a-Ga-Zn-O (cation ratio Ga:Zn = 1:2), Zn atom (bonded to 4 O at 1.90 to 2.07 Å), quenched structure 4, no defects by LAK on r2SCAN geometries (remark: such values missed their lab check; a learned potential made the glass) => ⁶⁷Zn quadrupole coupling constant (C_Q) 32.4 MHz
a-Ga-Zn-O (cation ratio Ga:Zn = 1:1), Zn atom (bonded to 4 O at 1.91 to 2.01 Å), quenched structure 6, no defects by LAK on r2SCAN geometries (remark: such values missed their lab check; a learned potential made the glass) => ⁶⁷Zn quadrupole coupling constant (C_Q) 18.9 MHz